Calculated properties

With r²SCAN+rVV10 on rescaled r²SCAN geometries, we obtain for oxygen in an interstitial position (O_i) in hexagonal ZrB2 (P6/mmm) (under 1 bar of O2, if no compound forms) (remark: not checked against measurements) a log10 of the solubility in O atoms per host atom (100 °C) of -21.7, a log10 of the solubility in O atoms per host atom (400 °C) of -14.2 and a log10 of the solubility in O atoms per host atom (800 °C) of -10.6. Calculations on a Ti atom (bonded to 1 H at 1.79 Å, 3 N at 2.06 to 2.12 Å and 1 O at 2.54 Å; bonded to the added H; in the electrode's outer plane that the polarization points away from) at interstitial H (1.8 Å into the orthorhombic Hf0.5Zr0.5O2 from the electrode's outer plane that the polarization points away from) in a stack of orthorhombic Hf0.5Zr0.5O2 slab between the (111) surfaces of two TiN electrodes with r²SCAN ΔSCF (remark: atoms' shifts narrowly missed their lab check; one small model of the interface; the stack's own moments are left out) yield a core-level Ti 2p binding-energy shift (relative to the same atom without the defect) of 0.16 eV. With harmonic transition-state theory on rev-vdW-DF2, we obtain for the reaction Ir(MeCp)(cod)* → Ir(cod)* + (MeCp)* on Ir(111) precovered with 7.4 O per nm² (1.61 nm² cell, cod: 1,5-cyclooctadiene) (remark: this method missed its lab check on clean surfaces' barriers; includes a transfer of charge that depends on the cell, and is probably overstated; DFT didn't follow the whole path; may be too fast, as any rise to the separated fragments isn't counted) a log10 of the forward rate constant in s⁻¹ (200 °C) of -2.1, a log10 of the forward rate constant in s⁻¹ (300 °C) of 0.6 and a log10 of the forward rate constant in s⁻¹ (400 °C) of 2.4. With transition-state theory on r²SCAN+rVV10, we obtain for the reaction Al-O + NH3 → Al-NH2 + H-O of one molecule with one Al-O bond in amorphous Al3O3N network (at one 1.98 Å bond picked for a low transition state, with the attacked Al bonded to 4 O and 1 N, and the leaving O to 3 Al at angles of 89° and 138° to the bond) (remark: not checked against measurements; a learned potential made the glass; other bonds change too; the search is unsure in glasses with a metal; rough, as the saddle's unstable mode wasn't resolved; the attacked bond doesn't fully break; a higher saddle may lie on the way; no tunnelling or back reaction) a log10 of the rate per bond in s⁻¹ (in equilibrium with the gas at 1 bar, 400 °C) of -3.7 and a log10 of the rate per bond in s⁻¹ (in equilibrium with the gas at 1 bar, 900 °C) of -0.4. Calculations on α-MoO3(010) (initially bare) after replacement of 1.5 O/nm² with 2 Cl per O (1.29 nm² cell) with rev-vdW-DF2//r²SCAN+rVV10 (remark: a rebuilt layer, which a real surface needn't reach; the slab may be too thin) yield a shift of the vacuum level from the unmodified surface (against the potential deep in the slab) of -0.44 eV. With r²SCAN+rVV10, we obtain for the band of the bend of OH bonded to three La (mixed with the Hf-O stretch of O bonded to Hf and three La; skeletal bend at La bonded to eight O; the 2nd highest in wavenumber of 3 such; one mode per cell) at the reacting site after the step O-HfCl3* + H2O → O-HfCl2(OH)* + HCl (earlier: HfCl4 binds at O-H and loses Cl as HCl) on hydroxylated hexagonal La2O3(0001), with 10.0 OH per nm² (1.2 nm² cell) (remark: not checked against measurements; one of several forms of this termination; the product may have lower forms; less sure, as it couples to atoms that were held) an infrared intensity (per cell, field normal to the surface) of 22 km/mol. Calculations on a zirconium dopant on a scandium site paired with a fluorine dopant on an oxygen site (Zr_Sc–F_O) in cubic Sc2O3 (Ia-3) (in its lowest form at each charge) with HSE06 (remark: the supercell may bias an open shell's anisotropy; not checked against measurements) yield a transition level above the valence band top at a hydrostatic volume change of -1.5% (+1/0) of 4.832 eV, a transition level above the valence band top at a hydrostatic volume change of +1.5% (+1/0) of 4.761 eV, a transition level above the valence band top at -2% biaxial strain in the (001) plane in the most favourable orientation (+1/0) of 4.790 eV, a transition level above the valence band top at +2% biaxial strain in the (001) plane in the most favourable orientation (+1/0) of 4.651 eV, a transition level above the valence band top at -1% strain under uniaxial stress along [110] in the most favourable orientation (+1/0) of 4.786 eV and a transition level above the valence band top at +1% strain under uniaxial stress along [110] in the most favourable orientation (+1/0) of 4.766 eV. With LC-ωPBE-D3(BJ)/SMD//B3LYP-D4, we obtain for oxalic acid cleavage of the Ga-N bond in Ga(OH)2(H2O)-NHGa(OH)2(H2O), a cluster model of GaN, in aqueous solution (3 further explicit waters, etchant at 1 mol/L, a path on which the metal first binds the new group) (remark: this method missed its lab check; includes the metal's uptake of water; the metal may hold too few waters; forms with a further bridge, which can be much lower, were left out) a Gibbs energy of the reactant complex relative to the separated reactants (25 °C) of -24.2 kJ/mol, a Gibbs energy of the first transition state relative to the separated reactants (Ga-O forms and H transfer, 25 °C) of -5.8 kJ/mol, a Gibbs energy of the first intermediate relative to the separated reactants (with the bond whole and a new group other than water on the metal, 25 °C) of -27.6 kJ/mol, a Gibbs energy of the second transition state relative to the separated reactants (Ga-O forms, 25 °C) of -27.3 kJ/mol and a Gibbs energy of the second intermediate relative to the separated reactants (with the bond whole and a new group other than water on the metal, 25 °C) of -74.5 kJ/mol. Calculations on INT2, acid hydrolysis of the Si–O bond of cluster Si(OH)2F–OSi(OH)3 (models SiO2) with H3O⁺ in water (2 further explicit waters, etchant at 1 mol/L, associative path; at this point: adduct) with B3LYP-D4/C-PCM yield a Si-O distance (bond to the leaving group) of 1.848 Å. Calculations on manganese in an interstitial position (Mn_i) in alpha-Bi2Se3 with r²SCAN+rVV10 (remark: a lower state may be missing) yield a unpaired electrons (charge +2) of 5 and a local moment on the Mn atom (charge +2, in its PAW sphere) of 4.35 μB. Calculations on an ordered monolayer of the thiol C11H25NS (R-SH → RS* + ½ H2, R = 11-aminoundecyl) on bare Ag(111) (3.97 molecules per nm², 2 per cell) with optB88-vdW on rev-vdW-DF2 geometries (remark: this kind of calculation missed its lab check; without the metal adatoms that real thiolates bind; such changes were mostly too negative; noisy by about 0.05 eV) yield a change in work function on coating of -0.67 eV. With r²SCAN+rVV10, we obtain for the polar Pca2₁ phase of Hf0.5Zr0.5O2 doped with C on 1.56% of anion sites and compensated by vacancies on 1.56% of O sites (stress-free, one quasi-random Hf16Zr16CO62 cell, uniform polarization reversal with the polar and spacer layers swapping roles) (remark: this method missed its lab check; real films switch at far lower fields) an intrinsic coercive field from the path's steepest slope (forward) of 9.7 MV/cm and an intrinsic coercive field from the path's steepest slope (backward) of 8.5 MV/cm. With PBEsol ΔSCF on HSE06 geometries, we obtain for a C atom (bonded to 4 Si at 1.79 to 1.86 Å; 2.7 Å from the defect's centre; 1.6 Å into the 4H-SiC from the interface at the Si face (0001) of 4H-SiC) at interstitial H (charge 0; spin moment 1 μB; 1.1 Å into the amorphous SiO2 from the interface at the Si face (0001) of 4H-SiC) in a stack of 4H-SiC with a nitrided SiO2 dielectric on its polar faces (remark: atoms' shifts narrowly missed their lab check; one small model of the interface; the mean of any spin-split line) a core-level C 1s binding-energy shift (relative to the mean line inside the 4H-SiC without the defect) of -0.68 eV. Calculations on gaseous Fe(CO)3(N2) (name: tricarbonyl(dinitrogen)iron) with G0W0@ωB97X-D3(BJ)//ωB97X-D3(BJ) (remark: not checked against measurements) yield a binding energy of occupied level 13 (counted from the highest, with levels of like energy grouped) of 18.6 eV, a binding energy of occupied level 14 (counted from the highest, with levels of like energy grouped) of 19.0 eV, a binding energy of occupied level 15 (counted from the highest, with levels of like energy grouped) of 20.5 eV, a binding energy of occupied level 16 (counted from the highest, with levels of like energy grouped) of 34.6 eV and a binding energy of occupied level 17 (counted from the highest, with levels of like energy grouped) of 35.6 eV. Calculations on a calcium dopant on an yttrium site (Ca_Y) in cubic Y2O3 (charge 0, spin 1/2, on the Y site with 6 O at a mean 2.28 Å, about C1 symmetry, nucleus: Y with 6 O at 2.17 to 2.53 Å, 2.53 Å from the atom with the most spin) with DD-PBE0 on HSE06 geometries (remark: a lower, rearranged state exists) yield a net spin on the atom (in its Voronoi cell) of -0.002 electrons. With PBEsol, we obtain for a hexagonal Co(40-43) slab (P63/mmc) (unreconstructed, terrace ending in a close pair of planes, vicinal to (10-11), lowest-energy edge termination in PBEsol, whose least coordinated atom is Co with 8 neighbours) (remark: not checked against measurements) a work function of 4.9 eV. Experiment gives Co (phase not stated) a work function of 5 eV (typical literature value). With G0W0@ωB97X-D3(BJ)//ωB97X-D3(BJ), we obtain for gaseous HNEt2 (name: diethylamine) a binding energy of occupied level 1 (counted from the highest, with levels of like energy grouped) of 8.9 eV, a binding energy of occupied level 2 (counted from the highest, with levels of like energy grouped) of 12.3 eV, a binding energy of occupied level 3 (counted from the highest, with levels of like energy grouped) of 12.3 eV, a binding energy of occupied level 4 (counted from the highest, with levels of like energy grouped) of 12.6 eV, a binding energy of occupied level 5 (counted from the highest, with levels of like energy grouped) of 13.1 eV and a binding energy of occupied level 6 (counted from the highest, with levels of like energy grouped) of 13.4 eV. Calculations on antipolar orthorhombic (Pbca) Hf0.5Zr0.5O2 with Se on 6.25% of the anion sites (stress-free, one quasi-random Hf16Zr16O60Se4 cell) with r2SCAN (remark: not checked against measurements; the antipolar phase is strongly distorted) yield a shortest edge of the pseudocubic cell of 5.134 Å, a middle edge of the pseudocubic cell of 5.142 Å and a longest edge of the pseudocubic cell of 5.330 Å. Calculations on a surface Zn atom (bonded to 4 O; 1.2 Å below the adsorbate-free surface's top heavy atom; one of 4 alike) beside reacted SiH2Cl2 (split into ClH2Si (on O) and Cl (on Zn)) on hydroxylated w-ZnO(0001) with a bridging OH coverage of 5.6 nm⁻² (coverage 0.92 per nm²) with r²SCAN on r²SCAN+rVV10 geometries (remark: the slab has an unscreened polarization field; other products may be lower) yield a Bader charge of Zn (ground state) of 1.30 e, a Bader charge of Zn (with the core hole, counting its charge) of 1.89 e and a range of the initial-state Zn 2p3/2 shifts over the like atoms (highest less lowest) of 0.24 eV. With PBEsol on HSE06 geometries, we obtain for hydrogen in an interstitial position (H_i) in tetragonal ZrSiO4 (I41/amd) (charge 0, spin 1/2, about C1 symmetry, nucleus: Zr with 8 O at 2.16 to 2.34 Å and 1 H at 2.53 Å, with the most spin) (remark: hardly checked against measurements for such a metal; this charge is never the stable one; the orbital term is left out, and may be large; the isotropic part lacks core polarization) an axial ⁹¹Zr hyperfine coupling b (A∥ = a + 2b) of 19.6 MHz. Calculations on a W atom (in F5W; bonded to 5 F, and to S of the surface) of the adsorbed product of the step S-H* + WF6 → S-WF5* + HF on Ge(100)-(2×1), with one SH and one H on each dimer, and every SH on the same side of the row (coverage 0.78 per nm²) with r²SCAN ΔSCF on r²SCAN+rVV10 geometries (remark: not checked against measurements; the product may have lower forms; less sure, as electrons probably drifted into a level that the hole pulls down; less sure for a transition metal in a compound) yield a core-level W 4f7/2 binding-energy shift (relative to W bonded to 6 F in gaseous WF6) of -5.47 eV and a final-state (screening) part of the W 4f7/2 shift (relative to W bonded to 6 F in gaseous WF6) of -3.94 eV. With r²SCAN+rVV10 on rescaled rev-vdW-DF2 geometries, we obtain for atomic O on the Mo/Si-terminated tetragonal MoSi2(110) surface (1.9 O atoms/nm², most stable site) (remark: the same calculation in rev-vdW-DF2 missed its lab check on pure metals) an adsorption energy (O taken from gaseous H2O minus H2, negative if exothermic) of -1.04 eV. With r²SCAN+rVV10, we obtain for a single W adatom on the Cu(111) surface whose outermost layer is one-quarter Ge (remark: functionals disagree on its spin; the added element's arrangement is assumed) a distance to the nearest Cu atom (at the easiest hop's saddle) of 2.37 Å, a height above the clean surface's outermost atom (at the easiest hop's saddle) of 1.66 Å, a Bader charge (at the easiest hop's saddle) of 0.34 e and a magnitude of its Hirshfeld spin moment (at the easiest hop's saddle) of 3.22 μB. With rev-vdW-DF2, we obtain for inward fluorine diffusion at ZrSi2(021) (Si-terminated) (axes c < a < b, 1.6 F atoms/nm², from its most stable site on the surface to that up to 2.58 Å deep) (remark: not checked against measurements) an overall barrier (without zero-point energy) of 2.84 eV, a zero-point correction to the barrier of -0.01 eV and a rate prefactor (300 °C) of 3.5e+12 s⁻¹.